First-principles data

CrPa(PO4)2 (C2/m) | r2SCAN+U | sizes of spin moments (with spin-orbit coupling, Cr): 3.17 μB | sizes of spin moments (with spin-orbit coupling, Pa): 0.75 μB | net spin moment (with spin-orbit coupling): 4.92 μB per formula unit
Ni₃Mn₃Te₂O₁₆ (Cm) | r2SCAN+U | sizes of spin moments (with spin-orbit coupling, Mn): 2.61 μB | net spin moment (with spin-orbit coupling): 9.00 μB per formula unit
TiNiIrPt (Pmmm) | r2SCAN | sizes of spin moments (with spin-orbit coupling, Ni): 0.57 μB | sizes of spin moments (with spin-orbit coupling, Ir): 0.20 μB | net spin moment (with spin-orbit coupling): 0.69 μB per formula unit
Co₃Ir₇ (C2/m) | r2SCAN | sizes of spin moments (with spin-orbit coupling, Co): 1.92 μB
NbTe2 (P-6m2) | r2SCAN+rVV10 | sizes of spin moments (with spin-orbit coupling, Nb): 0.52 μB | net spin moment (with spin-orbit coupling): 0.36 μB per formula unit
Am(OH)₂Cl (P2₁/m) | r2SCAN | sizes of spin moments (with spin-orbit coupling, Am): 5.32 μB
Ta₈Cr (I4/mmm) | r2SCAN | sizes of spin moments (with spin-orbit coupling, Cr): 1.98 μB
TlUWO₆ (Imma) | r2SCAN+U | sizes of spin moments (with spin-orbit coupling, U): 0.84 μB
Ba2ThPuS6 (P21/c) | r2SCAN+rVV10 | sizes of spin moments (with spin-orbit coupling, Pu): 3.74 μB | net spin moment (with spin-orbit coupling): 3.84 μB per formula unit
SrEuAg₂Sb₂ (P3̄m1) | r2SCAN+rVV10 | sizes of spin moments (with spin-orbit coupling, Eu): 6.87 μB
RbPuSe4 (P4/nbm) | r2SCAN+rVV10 | sizes of spin moments (with spin-orbit coupling, Pu): 4.64 μB
UTeBr₃ (P2/c) | r2SCAN+rVV10 | sizes of spin moments (with spin-orbit coupling, U): 1.89 μB | net spin moment (with spin-orbit coupling): 1.91 μB per formula unit
MnPuF₆·3H₂O (Cc) | r2SCAN+U | sizes of spin moments (with spin-orbit coupling, Mn): 4.19 μB | sizes of spin moments (with spin-orbit coupling, Pu): 3.46 μB | net spin moment (with spin-orbit coupling): 8.85 μB per formula unit
TiVIr2 (P4/mmm) | r2SCAN | sizes of spin moments (with spin-orbit coupling, V): 1.35 μB
CaMnHf2N4 (Cmcm) | r2SCAN | sizes of spin moments (with spin-orbit coupling, Mn): 3.10 μB
LiPb2NiO6 (P1) | r2SCAN+U | sizes of spin moments (with spin-orbit coupling, Ni): 0.97 μB | net spin moment (with spin-orbit coupling): 1.00 μB per formula unit